1. Ru(0001) with adsorbed cyclo-C(CHCH$_{3}$)CHCHCHCH: detailed balance with unit sticking on optB88-vdW//rev-vdW-DF2 (remark: the same calculation in rev-vdW-DF2 missed its lab check on binding energies) log10 of the desorption rate constant in s⁻¹ (200 °C) -18.9, log10 of the desorption rate constant in s⁻¹ (300 °C) -12.3, log10 of the desorption rate constant in s⁻¹ (400 °C) -7.7
2. freestanding HfO$_{2}$ membrane with (110) faces and 8 cation layers, derived from the monoclinic P21/c polymorph, HF uptake: 3 per 38 Å² per face: r2SCAN+rVV10 (remark: not checked against measurements) change from the bulk in the spacing between cation layers 1 and 2 (counted from the surface, mean of both faces) 4.2 %, change from the bulk in the spacing between cation layers 2 and 3 (counted from the surface, mean of both faces) -2.2 %, change from the bulk in the spacing between cation layers 3 and 4 (counted from the surface, mean of both faces) 2.4 %, change from the bulk in the spacing between cation layers 4 and 5 (counted from the surface, mean of both faces) -1.1 %
3. surface of dried amorphous SiO$_{2}$, with exposed Si atoms under strain and 1.4 free OH per square nanometre, C atom (in C3H8N; bonded to 3 H and C) of reacted Zr(NEtMe)4 (split into C9H24N3Zr (on O and Si) and C3H8N (on Si)), adsorption density 0.69 nm⁻²: HSE06 ΔSCF on r2SCAN+rVV10 geometries (remark: its lab check passed, but had no case like this; one small patch, and a learned potential made the glass; the surface is metastable, as it has a lower form; other products may be lower) core-level C 1s binding energy (from the vacuum level of the adsorbate-free surface, calibrated to one measured line) 289.80 eV
4. gaseous Mo(PMe3)2⁻, sextet, anion of: bis(trimethylphosphine)molybdenum: PBE0-D3(BJ)//ωB97X-D3(BJ) (remark: a ground state's spin is unsure; more diffuse functions might bind the anion more; the ion is at best metastable) electronic energy of the quartet relative to the sextet 0.15 eV